Calculations on orthorhombic Zn₂Hg₃SeTe₄ (Imm2) with HSE06 yield a calculated direct band gap of 0.538 eV.

Calculations on BeZn3Se4 (R3m) with HISS yield a calculated direct band gap of 3.221 eV.

With HISS, we obtain for the (100) surface of MgAg2TiSe4 (I-4) (14.8 Å film) a calculated direct band gap of 1.967 eV.

With HSE06, we obtain for monoclinic IrCuS₂(100) surface (C2/m) (5.8 Å thin film) (remark: doubtful: the cells may differ in a second way, such as a distortion that only some of them made, so their differences needn't come from the stated change) a calculated direct band gap of 1.674 eV.

Calculations on trigonal Ta₂BaO₆(112̄0) surface (P3̄1m) (8.0 Å thin film) with HSE06 yield a calculated direct band gap of 5.519 eV. Experiment gives bulk Ta2BaO6 (tetragonal, P4/mbm) a band gap of 3.8 eV.

Calculations on the (100) surface of KO3I (P21/m) (8.3 Å film) with HSE06 yield a calculated direct band gap of 4.777 eV. Experimentally, bulk KO3I (P1) has an optical gap of 4.02 eV (single crystal, 298 K, optical absorption edge).

With HSEsol, we obtain for rhombohedral InLiSe₂(101̄0) surface (R3̄m) (6.7 Å thin film) a calculated direct band gap of 2.071 eV. Experiment gives bulk InLiSe2 (orthorhombic, Pna21) a band gap of 2.86 eV (direct).

With HSE06, we obtain for tetragonal AlNiNO(101) surface (P4/nmm) (6.3 Å thin film) (remark: doubtful) a calculated direct band gap of 1.374 eV.

Calculations on KMnO4 (Pnma) with HISS yield a calculated direct band gap of 4.108 eV.

Calculations on monoclinic Sn₂SSe₃ (Cm) with HISS yield a calculated direct band gap of 1.885 eV and a harmonic average of the effective mass of holes over crystal directions of 0.467 m_e.

With HSE06, we obtain for monoclinic SrS₂(010) surface (C2/c) (4.5 Å thin film) a calculated direct band gap of 2.725 eV.

Calculations on the (110) surface of SrCaMgAsSb (Cmc21) (8.7 Å film) with HSE06 yield a calculated direct band gap of 1.255 eV.

With PBEsol, we obtain for tetragonal InCd₂NaS₄(100) surface (I4̄2m) (12.1 Å thin film) a calculated direct band gap of 1.387 eV.

Calculations on monoclinic BiPbO₂F(001) surface (P2₁/m) (14.4 Å thin film) with HISS yield a calculated direct band gap of 3.934 eV.

Calculations on trigonal PtRbO₆I(112̄0) surface (P312) (10.4 Å thin film) with PBEsol yield a calculated direct band gap of 0.884 eV.

With LDA, we obtain for tetragonal Rb₂Cs₂OAt₂(100) surface (I4/mmm) (5.7 Å thin film) a calculated direct band gap of 1.142 eV.